{"formula": "InGaZnO4", "case": "O recoil, layered, Ga/Zn-ordered structure, axes b < a < c, bonded to 3 In and 1 Zn, 182-atom cell at 0 K, kicked along [-0.12 -1 0.98], 48° from pointing at a bonded neighbour, on a line that passes 0.6 Å from the Ga atom 4.5 Å ahead, one trajectory after a recoil of 15.7 eV", "xc": "r2SCAN molecular dynamics", "remark": "may be off, as a trajectory didn't conserve energy well", "time at which the potential energy reaches its maximum [fs]": 38.9, "distance of the primary knock-on atom (PKA) from its initial position when the potential energy is highest [angstrom]": 3.09, "d_min(Ga–Ga) reached in the cell [angstrom]": 2.78, "d_min(Ga–In) reached in the cell [angstrom]": 3.23, "d_min(Ga–O) reached in the cell [angstrom]": 1.70, "d_min(Ga–Zn) reached in the cell [angstrom]": 2.90}
{"formula": "non-crystalline Ga-Zn oxide of metal composition Ga:Zn = 2:1", "case": "O atom (bonded to 3 Ga at 1.87 to 1.93 Å) (the higher in coupling of 2 such), quenched structure 6, no defects", "xc": "DFT (r2SCAN)", "remark": "such values missed their lab check; a learned potential made the glass", "¹⁷O NMR quadrupolar coupling parameter C_Q [MHz]": 5.98, "asymmetry η_Q of the quadrupole coupling tensor": 0.16}
{"formula": "aqueous Si(OH)3-OSi(OH)2F + HF2⁻ reaction (Si–O cleavage, SiO2 cluster model)", "case": "plus 3 explicit H2O, etchant conc. 1 M, proceeding associatively", "xc": "ωB97M-V/C-PCM//B3LYP-D4", "remark": "this method missed its lab check; the change with temperature is unreliable", "per-bond log10 TST rate (rate in s⁻¹) for 1 M etchant at T = 80 °C": 4.8}
{"formula": "amorphous SiO2 with a free OH coverage of 1.4 per nm²", "case": "top Si atom (originally bonded to 4 O) carrying 4 hfac (the surface has 4 H on its O atoms), 1.45 nm² slab cell", "xc": "r2SCAN+rVV10", "remark": "a state may be metastable; another Si also takes a fifth neighbour, which the equation doesn't show; crowded by its periodic images; one patch of a glass that a learned potential made; the site is in a strained three-membered ring; the surface is metastable, as it has a lower form", "outward relaxation of the Si atom [angstrom]": 3.13}
{"formula": "Pt2Al3", "sg": "P-3m1", "case": "free-standing 2.99 nm thick (10-10) film, 25 atomic layers, both faces Al-terminated", "xc": "PBEsol + non-self-consistent spin-orbit coupling on rescaled r2SCAN geometries", "g(E_F), electronic density of states per atom at the Fermi level [states/(eV atom)]": 0.164}
{"formula": "4H-SiC:S (P63mc, [S] = 3.0×10²¹ cm⁻³, 6.25% of C sites)", "case": "neutral dopant in a periodic supercell, hexagonal site with 4 Si neighbors, undoped r2SCAN lattice parameters, 3m site symmetry, without SOC", "xc": "TASK on r2SCAN geometries", "remark": "not checked against measurements; the structure may be peculiar to so small a cell; another form is close in energy, and other methods may prefer it; the conduction band edge is ill-defined", "doping-induced energy shift of the bottom level of the split CB edge manifold [eV]": -2.783, "spectral weight of the lowest level of the split conduction band edge [%]": 13, "energy shift on doping of the second-lowest component of the split conduction band minimum [eV]": -0.243, "spectral weight of the second-lowest level of the split conduction band edge [%]": 16, "energy shift upon doping of the third-lowest level of the split conduction band minimum [eV]": -0.105, "weight of the third-lowest level split from the CBM [%]": 44}
{"formula": "Ge(100)-(2×1):H with one H bonded to each Ge of every dimer", "case": "those unreacted Ge-H bonds that were held in place (3 per cell) around the step Ge-H* + Hf(NEtMe)4 → Ge-Hf(NEtMe)3* + HNEtMe, 1.3 nm² per periodic cell", "xc": "finite-field PBEsol", "remark": "not checked against measurements; the product may have lower forms; each bond is taken as a local mode", "total integrated IR intensity of their stretching bands after the step (out-of-plane polarization) [km/mol]": 53}
{"formula": "monoclinic HfO2", "sg": "P21/c", "case": "Sn on Hf's site next to Zr on Hf's site, charge -2, atom: Zr with 7 O at 1.98 to 2.28 Å, part of the defect", "xc": "PBEsol ΔSCF on r2SCAN geometries", "remark": "such values missed their lab check, which had only other elements", "Zr 3d core-level binding energy shift relative to substitutional Zr on the Hf site in charge state 0 [eV]": -0.88}
{"formula": "reaction Ru(CH2CHCHCH2)(PhEt)* → Ru(CH2CHCHCH)(PhEt)* + H* on Ru(10-15) precovered with 5.9 O per nm²", "case": "1.69 nm² cell, PhEt: ethylbenzene", "xc": "harmonic transition-state theory on optB88-vdW//rev-vdW-DF2", "remark": "the same calculation in rev-vdW-DF2 missed its lab check on clean surfaces' barriers; the layer rearranges into a higher form than its reference, and a lower one may exist; the search may have missed a lower arrangement of the layer; may be too fast, as any rise to the separated fragments isn't counted", "log10 of the forward rate coefficient in s⁻¹ at 200 °C": 6.8, "log10 of the forward rate coefficient in s⁻¹ at 300 °C": 7.9, "log10 of the forward rate coefficient in s⁻¹ at 400 °C": 8.6, "log10(s_r) at 300 °C, with s_r the reactive sticking coefficient without blocking by the layer": 0.0}
{"formula": "3C-SiC", "sg": "F-43m", "case": "Au on Si's site, 3C polytype, charge +2, spin 1/2, about C3v symmetry, nucleus: C with 4 Si at 1.87 to 1.89 Å, 2.93 Å from the atom with the most spin, mean of 3 alike", "xc": "hybrid DFT (HSE06)", "¹³C Fermi contact term a [MHz]": 10.9, "dipolar ¹³C hyperfine coupling constant T (A∥ = a_iso + 2T) [MHz]": 4.15, "net spin within the atom's Voronoi cell [electrons]": 0.037, "spin-up minus spin-down s occupation in the atom's PAW sphere [electrons]": 0.002, "p contribution to the site's PAW-sphere spin magnetisation [electrons]": 0.022}
{"formula": "amorphous mixed oxide of indium, gallium and zinc in the atomic proportions 2:3:1", "case": "Ga atom (with a share of the trapped electrons; neighbours O at 1.89, 1.91 and 2.01 Å; nearest metal Ga at 2.60 Å; 1.58 Å from the defect) at an O vacancy with one H 2.1 Å away (charge -1; as H on metal; the missing O was bonded to 1 In and 2 Ga; the metals nearest to the vacant site are Ga at 1.6 Å, Ga at 1.6 Å, In at 2.3 Å, Ga at 3.5 Å and Ga at 3.8 Å)", "xc": "DFT (r2SCAN)", "remark": "such values missed their lab check; a learned potential made the glass; metals trap two of the electrons, and in HSE06 such forms are almost never as stable as charge +1", "C_Q (e²qQ/h) of ⁷¹Ga [MHz]": -22.0, "asymmetry η_Q of the quadrupole coupling tensor": 0.83}
{"formula": "antipolar Pbca phase of Hf0.5Zr0.5O2 with Ho substituted on 12.5% of the cation sites and 3.12% of the O sites vacant for charge compensation", "case": "fully relaxed, single Hf14Zr14Ho4O62 SQS", "xc": "HSE06 on r2SCAN+rVV10 geometries", "remark": "not checked against measurements", "total energy relative to the ferroelectric orthorhombic phase (Pca21) [meV per formula unit]": 1.0}
{"formula": "Si(111), with one OH on each top Si atom", "case": "reacted ZrCl4 (split into Cl3Zr (on O) and Cl (with no bond to the surface)), coverage 0.87 per nm²", "xc": "r2SCAN on r2SCAN+rVV10 geometries", "remark": "an idealized termination; other products may be lower", "ΔE_vac relative to the adsorbate-free surface [eV]": 1.48}
{"formula": "zinc-blende CdTe", "case": "antimony substitutional on cadmium", "xc": "r2SCAN+rVV10", "Q_Bader(Sb), q = +2 [e]": 0.63, "Q_Bader(Sb), q = +1 [e]": 0.65}
{"formula": "clean Mo(110) surface", "case": "Br atom (bonded to Ti, and to 3 Mo of the surface; one of 2 alike) of intact adsorbed TiBr4, adsorption density 0.89 nm⁻²", "xc": "r2SCAN ΔSCF on r2SCAN+rVV10 geometries", "remark": "its lab check passed, but had no case like this; partly dissociated, with a bond stretched by over 18%; at best metastable, as a reacted form is lower", "Br 3d5/2 binding energy (referenced to the Fermi level, calibrated to one measured line) [eV]": 69.91}
{"formula": "InMe3 adsorbed on chlorinated α-Al2O3(0001), with 5.1 terminal Cl and 5.1 bridging OH per nm²", "case": "molecular adsorption, coverage 0.73 nm⁻²", "xc": "RPBE-D3//r2SCAN+rVV10", "remark": "not checked against measurements; at best metastable, as a reacted form is lower in r2SCAN+rVV10", "adsorption energy, negative when adsorption is favourable [eV]": -0.38}
{"formula": "amorphous Al2SiO5", "case": "reaction Si-O + HCl → Si-Cl + H-O of one molecule with one Si-O bond, at one 1.57 Å bond picked for a low transition state, with the attacked Si bonded to 4 O, and the leaving O to 1 Si and 1 Al at an angle of 134° to the bond", "xc": "r2SCAN on r2SCAN+rVV10 geometries", "remark": "barely checked against measurements; a learned potential made the glass; other bonds change too; probably about 0.2 eV too low, to judge by coupled cluster on molecules; the search is unsure in glasses with a metal; the attacked bond doesn't fully break", "reaction barrier measured from the molecule's most stable state beside the bond [eV]": 0.61}
{"formula": "non-crystalline In-Ga oxide of metal composition In:Ga = 2:1", "case": "O atom (bonded to 1 In and 2 Ga; 3.85 Å from the defect) at an O vacancy holding one H (charge -1; as H on metal; the missing O was bonded to 4 In; nearest metals In at 2.1 Å, In at 2.2 Å, In at 2.3 Å, In at 2.4 Å and Ga at 2.7 Å)", "xc": "DFT (r2SCAN)", "remark": "not checked against measurements; a learned potential made the glass; it may ionize in a larger cell; metals trap two of the electrons, and in HSE06 such forms are almost never as stable as charge +1; without the cell's charged background, about 0.2 eV higher per unit of positive charge; with the core hole its sign may differ", "initial-state ΔBE(O 1s) vs. the O mean in the defect-free film [eV]": -0.28, "ΔE_B(O 1s, initial state) with respect to the same site in the defect-free cell [eV]": -0.04}
{"formula": "non-crystalline In-Zn oxide of metal composition In:Zn = 1:3", "case": "Zn atom (bonded to 4 O; 3.12 Å from the defect) at interstitial H (charge -1; as a hydroxyl; nearest metals Zn at 2.5 Å, Zn at 2.6 Å, Zn at 2.7 Å, Zn at 2.7 Å and In at 2.9 Å)", "xc": "HSE06 on r2SCAN geometries", "remark": "such values missed their lab check; a learned potential made the glass; it may ionize in a larger cell; metals trap two of the electrons, and in HSE06 such forms are almost never as stable as charge +1; includes a lasting rearrangement of the glass", "C_Q (e²qQ/h) of ⁶⁷Zn [MHz]": 24.6}
{"formula": "one Ne atom on free-standing monolayer 1H-MoS2 with two neighbouring S vacancies in the upper face", "xc": "transition-state theory on rev-vdW-DF2 on r2SCAN+rVV10 geometries", "remark": "not checked against measurements; bonds of the sheet break open; new bonds form within the sheet; rough, by a factor of ten or more; no tunnelling", "decadic logarithm of the sheet penetration rate (s⁻¹ per opening, from free gas at 1 bar, 25 °C)": -116.3, "decadic logarithm of the sheet penetration rate (s⁻¹ per opening, from free gas at 1 bar, 400 °C)": -48.1}
{"formula": "adsorbed tungsten cluster of 4 atoms on graphene", "case": "lowest-energy geometry found, no chemical reaction with the support", "xc": "r2SCAN+rVV10", "remark": "this method missed its lab check", "cluster binding energy per atom vs. separated adatoms on the surface (positive = bound) [eV]": 3.42, "ΔE for detaching one adatom to infinite separation on the surface [eV]": 5.38, "energy per metal atom referenced to the bulk phase of the metal [eV]": 4.35, "cluster binding energy per atom with respect to atoms in vacuum (> 0 if bound) [eV]": 4.00, "reaction energy for dissociation into adsorbed fragments of 2 and 2 atoms [eV]": 6.13}
{"formula": "bare, distorted (100) surface of cubic TaN", "case": "F atom (bonded to B, and to Ta of the surface; one of 2 alike) of intact adsorbed BF3, adsorption density 0.65 nm⁻²", "xc": "PBEsol ΔSCF on r2SCAN+rVV10 geometries", "remark": "not checked against measurements; the thin slab distorts; the surface is metastable, as it has a lower form; the slab is probably too thin, so it may be 0.4 eV off", "F 1s binding energy shift relative to F bonded to B in gas-phase BF3 (work function of the adsorbate-free surface added) [eV]": -4.36}
{"formula": "monoclinic ZrO2", "sg": "P21/c", "case": "arsenic substitutional on oxygen, at the O site with 4 Zr neighbors (average distance 2.21 Å), spin moment 1 μB in the +4 charge state and 0 μB in the +3 charge state", "xc": "DD-r2SCAN", "remark": "it has rearranged away from the named sites; one charge is never the lowest (negative U); the host also self-traps holes; such values missed their lab check", "classical (Franck-Condon) emission energy for radiative hole capture at charge +3 [eV]": 1.14, "vertical photoionization energy for hole emission from charge state +4 [eV]": 2.92}
{"formula": "monoclinic HfO2 (P21/c) alloyed with Ce at 12.5% of the metal sites", "case": "on a (001) polar-phase template at -2% epitaxial strain, in its own energetically favored orientation, one Hf28Ce4O64 quasirandom configuration", "xc": "DFT (r2SCAN)", "remark": "not checked against measurements; the monoclinic phase is strongly distorted", "average clamped static dielectric constant": 20.3, "clamped out-of-plane static dielectric constant with the long axis normal to the film and the 2-fold axis in-plane": 18.1, "average high-frequency dielectric constant ε_∞": 4.82, "ε_min^S (static, smallest principal value)": 17.5, "ε_2^S (static, ε_1^S ≤ ε_2^S ≤ ε_3^S, principal values)": 19.1, "largest principal static dielectric constant at fixed strain": 24.3}